{"compound": "BeBiRbS3", "space_group": "P2_1/m, no. 11", "method": "r2SCAN shifted to the HSE06 gap + SOC", "refractive index at 589 nm (at 15° from a)": 2.42, "refractive index at 589 nm (at 31° from c)": 2.99, "refractive index at 589 nm (along b)": 3.01}
{"compound": "ZnScInF6", "space_group": "P312", "method": "r2SCAN shifted to the HSE06 gap", "refractive index at 589 nm (across c)": 1.64, "refractive index at 589 nm (along c)": 1.63}
{"compound": "CeCu2K2Se4", "space_group": "C2/m, no. 12", "method": "r2SCAN+rVV10 shifted to the HSE06 gap", "refractive index at 589 nm (nearly perpendicular to the ab plane)": 2.59, "refractive index at 589 nm (along b)": 2.91, "refractive index at 589 nm (at 4° from a)": 3.88}
{"compound": "Li3Mn2S6U", "space_group": "C2/m, no. 12", "method": "r2SCAN shifted to the HSE06 gap", "refractive index at 589 nm (nearly perpendicular to the ab plane)": 2.72, "refractive index at 589 nm (along b)": 3.25, "refractive index at 589 nm (at 3° from a)": 3.28}
{"compound": "BiCa2Cl8K", "space_group": "P2/m, no. 10", "method": "r2SCAN shifted to the HSE06 gap + SOC", "refractive index at 589 nm (at 24° from c)": 1.87, "refractive index at 589 nm (along b)": 1.89, "refractive index at 589 nm (at 24° from a)": 1.89}
{"compound": "Br3ClSe", "space_group": "Pmn2_1, no. 31", "method": "r2SCAN+rVV10 shifted to the HSE06 gap", "refractive index at 589 nm (along a)": 3.87, "refractive index at 589 nm (along b)": 2.41, "refractive index at 589 nm (along c)": 2.54}
{"compound": "C6H6Br2Cl2CuN4", "space_group": "P2_1/c, no. 14", "method": "r2SCAN+rVV10 shifted to the HSE06 gap", "refractive index at 589 nm (at 22° from a)": 1.65, "refractive index at 589 nm (along b)": 1.82, "refractive index at 589 nm (at 26° from c)": 1.96}
{"compound": "BrFIRb", "space_group": "R3m, no. 160", "method": "r2SCAN+rVV10 shifted to the HSE06 gap", "refractive index at 589 nm (across c)": 1.57, "refractive index at 589 nm (along c)": 2.14}
{"compound": "ClDyO3Se", "space_group": "Pnma, no. 62", "method": "r2SCAN shifted to the HSE06 gap", "refractive index at 589 nm (along a)": 1.77, "refractive index at 589 nm (along b)": 1.81, "refractive index at 589 nm (along c)": 1.87}
{"compound": "Sr2(C2HO4)2(C2O4)·2H2O", "space_group": "P2_1/c, no. 14", "method": "r2SCAN+rVV10 shifted to the HSE06 gap", "refractive index at 589 nm (nearly perpendicular to the ab plane)": 1.56, "refractive index at 589 nm (at 9° from a)": 1.62, "refractive index at 589 nm (along b)": 1.66}
{"compound": "SrHf7O15", "space_group": "P1", "method": "r2SCAN shifted to the HSE06 gap", "refractive index at 589 nm (at 40° from b)": 2.05, "refractive index at 589 nm (at 24° from a)": 2.07, "refractive index at 589 nm (at 36° from c)": 2.10}
{"compound": "Cl6LiPdRb", "space_group": "P312, no. 149", "method": "r2SCAN+rVV10 shifted to the HSE06 gap", "refractive index at 589 nm (across c)": 2.16, "refractive index at 589 nm (along c)": 2.06}
{"compound": "Ag2F3", "space_group": "C2/c, no. 15", "method": "r2SCAN shifted to the HSE06 gap", "refractive index at 589 nm (along b)": 2.33, "refractive index at 589 nm (at 23° from c)": 2.56, "refractive index at 589 nm (at 56° from a)": 3.26}
{"compound": "DyH3NiO7S", "space_group": "Pnma, no. 62", "method": "r2SCAN+U shifted to the HSE06 gap", "refractive index at 589 nm (along a)": 1.72, "refractive index at 589 nm (along b)": 1.70, "refractive index at 589 nm (along c)": 1.71}
{"compound": "calcium chromite", "space_group": "Pnma, no. 62", "method": "r2SCAN+U shifted to the HSE06 gap", "refractive index at 589 nm (along a)": 2.12, "refractive index at 589 nm (along b)": 2.18, "refractive index at 589 nm (along c)": 2.15}
{"compound": "Ca4LuO(BO3)3", "space_group": "Cm", "method": "r2SCAN shifted to the HSE06 gap", "refractive index at 589 nm (at 20° from c)": 1.72, "refractive index at 589 nm (along b)": 1.74, "refractive index at 589 nm (at 31° from a)": 1.75}